Computed values

According to DFT (r2SCAN), interstitial C (C_i) in 3C-SiC (3C polytype, charge +2, D2d symmetry, atom: the defect's C, with 1 C and 2 Si as neighbours) has a largest principal self-force constant with all other atoms frozen of 71.4 eV/Å², an on-site force constant along the intermediate principal axis (all other atoms fixed) of 19.6 eV/Å² and an on-site force constant along the softest direction (all other atoms fixed) of 7.84 eV/Å².